Formula; System; Theory; Remark; Change in forward barrier height due to zero-point energy, for hydrogen [eV]; Zero-point energy contribution to the forward reaction barrier for deuterium [eV]; Zero-point shift of the backward barrier, protium [eV]; Zero-point energy correction to the reverse barrier for deuterium [eV]; Zero-point energy contribution to ΔE of reaction, with hydrogen [eV]; Reaction ZPE change, products minus reactants, with D [eV]
near-interfacial O vacancy in the Al2O3/In0.5Ga0.5As(001) heterostructure (As-terminated substrate); 2.8 Å into the amorphous Al2O3 from interface 1, the upper As-terminated (001) face of In0.5Ga0.5As against Al2O3, total charge +1, reaction: H in the O vacancy → the vacancy + H on a nearby anion; r2SCAN; "one path at one site in one model; only H's modes are counted; not checked against measurements"; -0.084; -0.059; -0.129; -0.091; 0.044; 0.031
O vacancy near the interface of amorphous HfO2 on monolayer WSe2; 2.0 Å into the amorphous HfO2 from interface 1, total charge +2, reaction: H in the O vacancy + H on a nearby anion → the vacancy + H2; r2SCAN+rVV10; "one path at one site in one model; the reactants have a lower arrangement; only H's modes are counted; not checked against measurements"; -0.124; -0.088; -0.054; -0.038; -0.070; -0.050
an N dangling bond (backed by two Si) near the interface of nitrided SiO2 on Si(110); 0.3 Å into the amorphous SiO2 from interface 2, total charge 0, reaction: N• + H2 → N-H + H; r2SCAN; "one path at one site in one model; the released atom ends up bonded, not free; only H's modes are counted; not checked against measurements"; -0.094; -0.066; -0.238; -0.168; 0.144; 0.102
non-defect O atom near the interface of a-In3GaZn2O8 with an a-HfO2 overlayer; 4.0 Å into the amorphous In3GaZn2O8 from interface 1, total charge +1, reaction: O-H → H on another O, sought towards the channel's middle; r2SCAN; "one path at one site in one model; the products have a lower arrangement; only H's modes are counted, with one too many at the saddle; not checked against measurements"; -0.069; -0.049; -0.073; -0.051; 0.003; 0.002
an O vacancy near the interface of HfO2/SiO2 on Si(001); 2.1 Å into the amorphous SiO2 from interface 3, the second interface of SiO2 with HfO2, total charge 0, reaction: Si-Si + H2 → Si-H + H-Si; r2SCAN; "one path at one site in one model; only H's modes are counted; not checked against measurements"; 0.010; 0.007; -0.106; -0.075; 0.117; 0.083
an N vacancy near the interface of Al2O3 on GaN(0001); 6.2 Å into the GaN from interface 2, the N face, (000-1), of GaN against Al2O3, total charge +2, reaction: H in the N vacancy → the vacancy + H on a nearby anion; r2SCAN; "one path at one site in one model; the products have a lower arrangement; only H's modes are counted; not checked against measurements"; 0.016; 0.011; -0.158; -0.112; 0.174; 0.123
model 2 of the a-SiO2/a-InGaZnO4 interface with a nearby oxygen vacancy; 1.8 Å into the amorphous SiO2 from interface 1, total charge 0, reaction: Si-Si + HF → Si-F + H-Si; r2SCAN; "one path at one site in one model; may include a change elsewhere in the stack; the reactants have a lower arrangement; only H's modes are counted, with one too many at the saddle; not checked against measurements"; -0.088; -0.062; -0.050; -0.035; -0.038; -0.027
V_O near the a-HfO2/a-InGaZn4O7 interface; 0.8 Å into the amorphous HfO2 from interface 2, total charge +1, reaction: H in the O vacancy → the vacancy + H on a nearby anion; r2SCAN; "one path at one site in one model; only H's modes are counted; not checked against measurements"; -0.091; -0.065; -0.210; -0.149; 0.119; 0.084
O vacancy near the interface between amorphous Al2O3 and bixbyite In2O3(001), Al2O3 on top; 2.4 Å into the bixbyite In2O3 from interface 1, total charge 0, reaction: the O vacancy + H2 → 2 H on its cations; r2SCAN; "one path at one site in one model; the products have a lower arrangement; only H's modes are counted; not checked against measurements"; -0.170; -0.120; -0.085; -0.060; -0.084; -0.060
a Si dangling bond (backed by three C) near the interface of nitrided SiO2 on the polar faces of 4H-SiC; 0.7 Å into the 4H-SiC from interface 1, the Si face, (0001), of 4H-SiC against nitrided SiO2, total charge 0, reaction: Si-H → bare Si + H on a nearby anion; r2SCAN; "one path at one site in one model; only H's modes are counted; the same calculation in HSE06 missed its lab check"; 0.042; 0.030; -0.016; -0.011; 0.058; 0.041
an O vacancy near the interface of amorphous ZrO2 on amorphous Al2O3; 1.8 Å into the amorphous ZrO2 from interface 1, total charge +1, reaction: H in the O vacancy → the vacancy + H on a nearby anion; r2SCAN; "one path at one site in one model; an end point may not be fully relaxed; the products have a lower arrangement; only H's modes are counted; not checked against measurements"; -0.003; -0.002; -0.114; -0.081; 0.111; 0.078
non-defect O atom near the interface of a-InGaZn4O7 with an a-Al2O3 overlayer; 6.4 Å into the amorphous InGaZn4O7 from interface 1, total charge +1, reaction: O-H → H on another O, sought towards the channel's middle; r2SCAN; "one path at one site in one model; the products have a lower arrangement; only H's modes are counted; not checked against measurements"; -0.124; -0.088; -0.122; -0.086; -0.002; -0.001
near-interfacial O vacancy in the Al2O3/GaAs(001) heterostructure (Ga-terminated substrate); 5.8 Å into the amorphous Al2O3 from interface 1, the upper cation-terminated (001) face of GaAs against Al2O3, total charge +1, reaction: H in the O vacancy → the vacancy + H on a nearby anion; r2SCAN; "one path at one site in one model; an end point may not be fully relaxed; only H's modes are counted; not checked against measurements"; -0.046; -0.033; -0.166; -0.118; 0.120; 0.085
a regular Ga-O bond near the interface of amorphous HfO2 on amorphous InGaZnO4; 1.4 Å into the amorphous InGaZnO4 from interface 1, total charge 0, reaction: among the atoms of Ga-O + H2, a step that breaks Ga-H, Ga-H and O-H and forms Ga-H, Ga-H and O-H; r2SCAN; "one path at one site in one model; a more direct path may be much lower; only H's modes are counted; not checked against measurements"; -0.087; -0.061; -0.104; -0.073; 0.017; 0.012
a regular Hf-O bond near the interface of monoclinic HfO2(001) on amorphous SiO2; 0.3 Å into the monoclinic HfO2 from interface 1, total charge 0, reaction: Hf-O + NH3 → Hf-NH2 + H-O; r2SCAN; "one path at one site in one model; only H's modes are counted, with one too many at the saddle; not checked against measurements"; -0.077; -0.054; -0.044; -0.031; -0.033; -0.023
a Si dangling bond (backed by two Si and one Ge) near the interface of nitrided SiO2 on Si0.75Ge0.25(110) strained to Si; 0.6 Å into the Si0.75Ge0.25 from interface 1, total charge 0, reaction: Si• + H2 → Si-H + H; r2SCAN; "one path at one site in one model; the released atom ends up bonded, not free; only H's modes are counted; the same calculation in HSE06 missed its lab check"; -0.151; -0.107; -0.167; -0.118; 0.016; 0.011